Computed values

compound, case, functional, remark, result
CCF3* on Ir(100), -, rev-vdW-DF2, this method missed its lab check, "formation energy (against CH4(g), HF(g) and H2(g)) 2.59 eV"
"adsorbed HCO on Rh(211) bearing 1.7 preadsorbed 1,1,1,5,5,5-hexafluoroacetylacetonate (hfac) groups per nm²", "1.78 nm² cell, hfac: hexafluoroacetylacetonate", optB88-vdW//rev-vdW-DF2, the same calculation in rev-vdW-DF2 missed its lab check on clean surfaces; the layer has a lower arrangement that the search missed; the search may have missed a lower arrangement of the layer, "formation energy (against CH4(g), H2O(g) and H2(g)) 0.87 eV"